Calculated properties

B3LYP-D4/C-PCM predicts that the second transition structure for H$_2$O$_2$ oxidation of the Cd-Se bond in water, Cd(OH)(H$_2$O)$_2$-SeH cluster representing CdSe (3 further explicit waters, etchant at 1 mol/L, multistep oxidation; at this point: Se-O forms, Cd-Se breaks, O-O breaks and H transfer) has a Cd(central)–Se(leaving) bond length of 2.707 Å and an absolute value of the imaginary frequency of 463 cm-1.